Computed values

| Crystal | Symmetry | Case | Theory | Remark | Result |
|---|---|---|---|---|---|
| Co2SrB2 | I4/mmm | - | r2SCAN | - | ⟨ε_2^inter⟩ (800–2500 nm) 17 |
| Cu3RhSr2Sb4 | P-4m2 | - | r2SCAN | - | interband contribution to ε_2 at 0.5 eV 98; interband contribution to ε_2 at 0.75 eV 51; interband contribution to ε_2 at 1 eV 27; interband contribution to ε_2 at 1.25 eV 14; interband contribution to ε_2 at 1.5 eV 9.0; interband contribution to ε_2 at 2 eV 7.2 |
| NpU2Rb3Te6 | C2/m | - | HSE06 | - | calculated min. direct gap 1.30 eV |
| Au7Ag2 | P-31m | - | r2SCAN | - | total DOS at the Fermi energy calculated with SOC 0.27 per eV per atom |
| IrNiLaAs2 | P4/nmm | - | r2SCAN | metallic, and in good metals electrons carry most of the heat | ratio of bulk modulus to shear modulus 2.65; P-wave velocity V_P 4.60 km s⁻¹; S-wave velocity V_S 2.30 km s⁻¹; Debye velocity 2.59 km s⁻¹; T_D 293 K; amorphous limit of the lattice thermal conductivity 0.74 W/(m K) |
| In2PbO5 | Cmcm | - | r2SCAN | - | average QTAIM atomic volume of Pb 15.1 Å^3; average QTAIM atomic volume of In 12.6 Å^3; average QTAIM atomic volume of O 15.6 Å^3 |
| Zn6ZrY2 | P6/mmm | - | r2SCAN | - | slope of ln(magnetic moment) vs. ln(volume) 0.53; bulk modulus (K) 83.7 GPa |
| Ba2CeNiO5 | Cmc21 | - | r²SCAN+U | - | atomic volume 17 Å³/atom |
| BaP10 | Cmc21 | - | r2SCAN | - | electron effective mass m_e* along the c direction 1.1 m_e; electron m* (∥ a) 1.2 m_e; electron mass parallel to the b-axis 2.3 m_e |
| BiFeAs2O8 | I-4m2 | - | HSE06 | - | calculated min. direct gap 1.62 eV; calculated band gap including spin-orbit coupling 1.57 eV |
| Zn5Ga4 | I4/mmm | - | r2SCAN | - | atomic volume 16 Å³/atom |
| Zn2IrRh | Cm | 193Ir Mössbauer resonance | r2SCAN | - | Ir IS vs. Ir metal -0.15 mm/s |
| LaCo2SiC | Cmcm | - | r2SCAN | - | bulk elastic modulus 138 GPa |
| Np2CeCa3N6 | C2/m | - | r2SCAN | - | conduction-band density-of-states effective mass 7.0 m_e; effective density of states in the conduction band at 300 K 4.6e+20 per cm³; ΔE to next CB (same spin) 0.10 eV; effective mass of holes 4.1 m_e; DOS effective mass m*_DOS (holes) 6.7 m_e; effective density of states for holes at T = 300 K 4.4e+20 per cm³ |
| Ni3Te2 | P21/m | - | r2SCAN | - | 44 component of the elastic stiffness tensor in Voigt notation 30.1 GPa; 55 component of the elastic stiffness tensor in Voigt notation 38.3 GPa; 66 component of the elastic stiffness tensor in Voigt notation 36.9 GPa; 15 component of the elastic stiffness tensor in Voigt notation -8.1 GPa; 25 component of the elastic stiffness tensor in Voigt notation -7.6 GPa; 35 component of the elastic stiffness tensor in Voigt notation -9.4 GPa |
| LaKSiO4 | Pnma | - | r2SCAN | - | electric field gradient (EFG) V_zz at potassium nuclei 1.53 ×10²¹ V/m²; EFG asymmetry parameter η at the K site 0.28; K quadrupolar coupling constant C_Q (absolute value) 2.24 MHz; highest nuclear quadrupole resonance frequency of potassium 1.13 MHz; electric field gradient (EFG) V_zz at lanthanum nuclei 16.0 ×10²¹ V/m²; EFG asymmetry parameter η at the La site 0.79 |
| Hf3Rb2OF12 | R-3m | - | r²SCAN shifted to the HSE06 gap | - | threshold energy for direct absorption of 1 per micrometer 8.42 eV; calculated excess of the optical onset over the energy gap 0.01 eV; threshold energy for direct absorption of 10 per micrometer 8.42 eV; direct-transition absorption coefficient α(589 nm) 0.00 per μm; limiting efficiency of a 0.5-micrometre-thick solar cell based on the direct absorption spectrum 0.0 % |
| Fe3Mo2Si | P63/mmc | - | r2SCAN | - | slope of ln(magnetic moment) vs. ln(volume) 1.16; bulk modulus (K) 217 GPa |
| Ga2PtPdSr | P4/nmm | - | r2SCAN | - | orbital-resolved DOS at E_F for Sr 4d (eV⁻¹ per Sr atom) 0.40; orbital-resolved DOS at E_F for Pd 4d (eV⁻¹ per Pd atom) 0.29; orbital-resolved DOS at E_F for Pt 5d (eV⁻¹ per Pt atom) 0.25; orbital-resolved DOS at E_F for Ga 4s (eV⁻¹ per Ga atom) 0.074; orbital-resolved DOS at E_F for Ga 4p (eV⁻¹ per Ga atom) 0.51 |
| La2Ni3P | Fmmm | - | r2SCAN | - | orbital-resolved DOS at E_F for La 5d (eV⁻¹ per La atom) 0.54; orbital-resolved DOS at E_F for La 4f (eV⁻¹ per La atom) 0.052; orbital-resolved DOS at E_F for Ni 3d (eV⁻¹ per Ni atom) 0.53; orbital-resolved DOS at E_F for P 3p (eV⁻¹ per P atom) 0.28 |
| Tl2TeO2F4 | C2/m | - | r²SCAN+rVV10 | - | first-neighbor distance r(Te–O) 1.82 Å; first-neighbor distance r(Te–F) 1.94 Å; first-neighbor distance r(Tl–O) 2.93 Å |
| Al3Au2PtZrHf2 | Amm2 | - | r2SCAN | - | unscreened Drude plasma frequency ħω_p 2.67 eV; lowest of the three principal unscreened plasma energies 2.11 eV; ħω of the lowest plasmon 15.61 eV; solar absorptance of an opaque sample 47 %; visible light transmittance of a 10 nm film 23 %; hyperbolic bandwidth 0.00 eV |
| NbWMoCr | F-43m | - | r2SCAN | - | colour parameter L* 80; a* (CIELAB colour) 0.00; color parameter b* -3; chroma C* 3 |
| BiMg7 | P-6m2 | - | r2SCAN | - | interband contribution to ε_2 at 3 eV 6.3; interband contribution to ε_2 at 5 eV 1.3 |
| NiNb4As | P4/mcc | - | r2SCAN | - | atomic volume 16 Å³/atom |
| Ni5YP2 | Immm | - | r2SCAN | - | optical absorption per unit volume of a small spherical particle in water between 400 and 700 nm 22 μm²/μm³; optical absorption per unit volume of a small spherical particle in water between 700 and 1350 nm 5.8 μm²/μm³ |
| Pd3MnCa2Ge4 | P-4m2 | - | r2SCAN | - | unscreened plasma frequency 4.60 eV; Fermi velocity v_F (rms) 6.08 ×10⁵ m/s; λ × ρ_0 14.6 ×10⁻¹⁶ Ω m²; smallest intraband plasma frequency 2.76 eV; maximum plasma frequency 5.29 eV; product of resistivity and electron mean free path along the most favourable axis 11.1 ×10⁻¹⁶ Ω m² |
| MgAg8Sn2 | C2/m | - | r2SCAN | - | interband contribution to ε_2 at 0.5 eV 119; interband contribution to ε_2 at 0.75 eV 61; interband contribution to ε_2 at 1 eV 48; interband contribution to ε_2 at 1.25 eV 36; interband contribution to ε_2 at 1.5 eV 29; interband contribution to ε_2 at 2 eV 19 |
| Ga9Co2Ba | P6/mmm | - | r2SCAN | - | interband contribution to ε_2 at 0.5 eV 13; interband contribution to ε_2 at 0.75 eV 12; interband contribution to ε_2 at 1 eV 21; interband contribution to ε_2 at 1.25 eV 31; interband contribution to ε_2 at 1.5 eV 46; interband contribution to ε_2 at 2 eV 34 |
| C15H11NO2S | P-1 | - | r²SCAN+rVV10 | - | 2p-projected electron count per N site in the occupied bands 3.6; DOS-weighted average of E − E_VBM over occupied N 2p states -5.59 eV; 3p-projected electron count per S site in the occupied bands 3.8; DOS-weighted average of E − E_VBM over occupied S 3p states -2.28 eV |
| Ac2SmTl3Se6 | C2/m | - | r²SCAN+rVV10 | - | m_e* 0.85 m_e |
| Fe6Ge2N | P4/mmm | - | r2SCAN | - | orbital-resolved DOS at E_F for Fe 3d (eV⁻¹ per Fe atom) 0.52; orbital-resolved DOS at E_F for Ge 4s (eV⁻¹ per Ge atom) 0.052; orbital-resolved DOS at E_F for Ge 4p (eV⁻¹ per Ge atom) 0.23; orbital-resolved DOS at E_F for N 2p (eV⁻¹ per N atom) 0.082 |